- Sr2Ga2Al (space group C2/m), (010) surface, 9.2 Å film: PBEsol calculated band gap Eg 0.00 eV
- Au1 Ba2 (space group P-3m1, #164): r2SCAN unit-cell edge length a 4.766 Å, c lattice constant 7.698 Å